DFT results

tetragonal ordered Al0.5In0.5N [P4/mmm], (110) slab, 8.8 Å film
functional: PBEsol
surface energy: 0.74 J/m²

tetragonal Mn2ZnAl intermetallic [P4/mmm], (110) slab, 5.7 Å film
functional: PET-OMat-S (machine-learned potential)
surface energy: 1.67 J/m²

PtNiAl2 [Pmn21], (100) surface, 6.2 Å film
functional: PBE+rVV10L
remark: doubtful: it includes the strain energy of another functional's geometry
surface energy: 1.86 J/m²

tetragonal Ge1 Si1 W1 [I4mm], (110) slab, 11.5 Å film
functional: PET-OMAD-S (machine-learned potential)
surface energy: 1.91 J/m²